Computed values

Bi in Si(001) under +2.5% strain exposed to Cl at Δμ_Cl = −0.5 eV / r²SCAN / specific surface energy: 0.893 J/m^2 / Δμ at which the surface clears: -1.02 eV / average of the surface stress: 0.272 N/m / distance to the nearest phase transition: 0.51 eV / ΔE (segregation): -2.02 eV